Calculated properties

Ta3MoAu2 intermetallic in Amm2 was studied in rSCAN (remark: doubtful: it includes the strain energy of another functional's geometry), where its mixing enthalpy with respect to Fmmm Ta2Au and Fmmm Mo2Au equals -38.31 meV atom⁻¹.
Within r2SCAN meta-GGA, TaMo3Au2 intermetallic in Amm2 (remark: doubtful: the cell and its end members may not have kept one structure) is found to have a mixing enthalpy with respect to Fmmm Ta2Au and Fmmm Mo2Au of -43.01 meV atom⁻¹.